{"compound": "H-terminated Si0.5Ge0.5(100)-(2×1) with one H per dimer atom", "system": "reaction Si-H* + SiMe3(NMe2) → Si-SiMe3* + HNMe2 (ligand exchange on a hydrogen-ended surface), 1.22 nm² supercell", "method": "r2SCAN+rVV10", "remark": "one random arrangement of the alloy", "length of the new Si-Si bond in the product [Å]": 2.36}
{"compound": "clean Si(001)-(2×1) surface", "system": "reaction SiH2Cl2(g) → SiHCl2* + H* (dissociative adsorption) at the two atoms of one dimer (bare Si and bare Si), 2.36 nm² supercell", "method": "r2SCAN+rVV10", "length of the new Si-Si bond in the product [Å]": 2.32, "length of the new H-Si bond in the product [Å]": 1.49}
{"compound": "otherwise H-terminated 4H-SiC(000-1) with bilayer steps", "system": "reaction SiH2Cl2(g) → SiHCl2* + H* (dissociative adsorption) at two neighbouring atoms of a step's edge (bare Si and bare Si), 2.62 nm² supercell", "method": "r2SCAN+rVV10", "length of the new Si-Si bond in the product [Å]": 2.41, "length of the new H-Si bond in the product [Å]": 1.49}
{"compound": "clean Si(001)-(2×1) with one Sb atom in the nearest equivalent top-layer site not bonded to the reaction site", "system": "reaction SiH2Cl2(g) → SiHCl2* + H* (dissociative adsorption) at the two atoms of one dimer (bare Si and bare Si), 2.36 nm² supercell", "method": "r2SCAN+rVV10", "length of the new Si-Si bond in the product [Å]": 2.32, "length of the new H-Si bond in the product [Å]": 1.49}
{"compound": "fully strained Si0.75Ge0.25(001)-(2×1) on the Si lattice, H-covered, in-plane strain −1.0%", "system": "reaction SiH4(g) + H* → SiH3* + H2(g) (exchange with a surface group; the molecule's Si atom gives one of its own H atoms to the leaving group, and takes the surface's) at a surface Si atom, 2.36 nm² supercell", "method": "r2SCAN+rVV10", "remark": "one random arrangement of the alloy", "length of the new Si-Si bond in the product [Å]": 2.33, "length of the new Si-H bond in the product [Å]": 1.49}
{"compound": "clean Si(001)-(2×1) surface", "system": "reaction SiH3CH3(g) → SiH2CH3* + H* (dissociative adsorption; SiH2CH3 goes to the Si atom and H to the Ga atom) at the two atoms of one dimer (bare Si and bare Ga), 2.36 nm² supercell", "method": "r2SCAN+rVV10", "length of the new Si-Si bond in the product [Å]": 2.35, "length of the new H-Ga bond in the product [Å]": 1.55}
{"compound": "clean Si(001)-2×1, with one P atom in the nearest like top site that isn't bonded to the site", "system": "reaction SiH2Cl2(g) → SiHCl2* + H* (dissociative adsorption) at the two atoms of one dimer (bare Si and bare Si), 2.36 nm² cell", "method": "r2SCAN+rVV10", "length of the new Si-Si bond in the product [Å]": 2.33, "length of the new H-Si bond in the product [Å]": 1.49}